DFT results

| Compound | Case | Theory | Remark | Thermochemical threshold energy at 0 K [eV] |
|---|---|---|---|---|
| gas-phase ion-pair formation e⁻ + Co(MeCp)H → Co(MeCp)⁺ + H⁻ + e⁻ | - | ωB97M-V//ωB97X-D3(BJ) | not checked against measurements | 8.81 |
| gas-phase ion-pair formation e⁻ + Mo(NMe2)4 → Mo(NMe2)3⁺ + NMe2⁻ + e⁻ | - | ωB97M-V//ωB97X-D3(BJ) | not checked against measurements; a ground state's spin is unsure | 8.26 |
| F-loss channel forming OsF⁻ in DEA to gaseous OsF2 | - | r2SCAN-D4//ωB97X-D3(BJ) | not checked against measurements | 3.64 |
| the gas-phase dissociative ionization e⁻ + SiMe(OSiH3) → SiMe⁺ + SiH3O + 2 e⁻ | - | B2GP-PLYP-D3(BJ)//ωB97X-D3(BJ) | not checked against measurements | 12.39 |
| gas-phase dissociative ionization e⁻ + BMe2(SMe) → BMe(SMe)⁺ + CH3 + 2 e⁻ | - | B2GP-PLYP-D3(BJ)//ωB97X-D3(BJ) | not checked against measurements | 10.55 |
| ionizing electron–Ga(OH2) collision yielding H2O⁺ + Ga + 2e in the gas phase | - | PBE0-D3(BJ)//ωB97X-D3(BJ) | not checked against measurements | 12.62 |
| the gas-phase dissociative electron attachment e⁻ + GeMe2Cl2 → GeMeCl2⁻ + CH3 | - | r2SCAN-D4//ωB97X-D3(BJ) | not checked against measurements | 0.33 |
| ionizing collision of an electron with a free CrOF3 molecule producing CrF3 + O⁺ + 2e | - | CCSD(T)//ωB97X-D3(BJ) | not checked against measurements; some of this molecule's thresholds have a large triples correction | 17.62 |
| gas-phase dissociative electron attachment e⁻ + MgEt(OH) → MgEt⁻ + OH | - | B2GP-PLYP-D3(BJ)//ωB97X-D3(BJ) | not checked against measurements | 3.91 |
| the gas-phase dissociative ionization e⁻ + SnS → Sn + S⁺ + 2 e⁻ | - | B2GP-PLYP-D3(BJ)//ωB97X-D3(BJ) | not checked against measurements; an atom's spin-orbit lowering may be too small | 15.13 |
| ionizing collision of an electron with a free ReS3 molecule producing ReS2 + S⁺ + 2e | - | CCSD(T)//ωB97X-D3(BJ) | not checked against measurements; a large triples correction | 15.18 |
| dissociation of an isolated SiF2(NH3) molecule into SiF(NH3) and F⁻ upon capture of a free electron | - | r2SCAN-D4//ωB97X-D3(BJ) | not checked against measurements | 3.07 |
| ionizing collision of an electron with a free Ta(O)H molecule producing TaO + H⁺ + 2e | - | B2GP-PLYP-D3(BJ)//ωB97X-D3(BJ) | not checked against measurements; a ground state's spin is unsure | 15.97 |
| gas-phase dissociative ionization e⁻ + AlCl2(SMe) → AlCl(SMe) + Cl⁺ + 2 e⁻ | - | ωB97M-V//ωB97X-D3(BJ) | not checked against measurements | 18.06 |
| dissociative electron ionisation of isolated FeBr2(CO)4 (products: FeBr2(CO)3, CO⁺, 2 e⁻) | - | r2SCAN-D4//ωB97X-D3(BJ) | not checked against measurements; a ground state's spin is unsure | 15.73 |
| gas-phase dissociative electron attachment e⁻ + HfCpBr → HfBr⁻ + Cp | - | ωB97M-V//ωB97X-D3(BJ) | not checked against measurements; a ground state's spin is unsure; spin-contaminated | 4.13 |
| gas-phase dissociative electron attachment e⁻ + chd → C6H7⁻ (SMILES [CH]1C=CC=CC1) + H | parent molecule: 1,3-cyclohexadiene | PBE0-D3(BJ)//ωB97X-D3(BJ) | not checked against measurements | 2.57 |
| the gas-phase dissociative electron attachment e⁻ + SiMe3(iBu) → SiMe2(iBu)⁻ + CH3 | - | B2GP-PLYP-D3(BJ)//ωB97X-D3(BJ) | not checked against measurements | 2.95 |
| gas-phase ion-pair formation e⁻ + AlMe2(OEt) → AlMe(OEt)⁺ + CH3⁻ + e⁻ | - | ωB97M-V//ωB97X-D3(BJ) | not checked against measurements | 9.76 |
| gas-phase electron-impact dissociative ionization e + PO2Cl → PO2⁺ + Cl + 2e | - | B2GP-PLYP-D3(BJ)//ωB97X-D3(BJ) | not checked against measurements | 14.10 |
| dissociative electron ionisation of isolated CF3COOH (products: CF3CO, OH⁺, 2 e⁻) | parent molecule: trifluoroacetic acid | B2GP-PLYP-D3(BJ)//ωB97X-D3(BJ) | this method's mean absolute error is over its lab check's limit | 17.51 |
| gas-phase dissociative ionization e⁻ + InCpMe → InCp⁺ + CH3 + 2 e⁻ | - | B2GP-PLYP-D3(BJ)//ωB97X-D3(BJ) | not checked against measurements | 7.88 |
| gas-phase dissociative ionization e⁻ + HfCl3(acac) → HfCl3 + acac⁺ (rearranged) + 2 e⁻ | acac: acetylacetonato | r2SCAN-D4//ωB97X-D3(BJ) | not checked against measurements | 13.92 |
| e + ZnCl2(AsH3) → AsH3 + ZnCl2+ + 2e (dissociative ionization, gas phase) | - | CCSD(T)//ωB97X-D3(BJ) | not checked against measurements | 12.03 |